Calculated properties

Compound; Symmetry; System; Method; Cell volume per atom [Å^3/atom]
Hf2Zr2TiN5; R-3m; -; PET-OMat-S (machine-learned potential); 11.5
Ge8Si7C; Cm; uniaxially strained by -2.4% along [001]; DFT-LDA; 19.2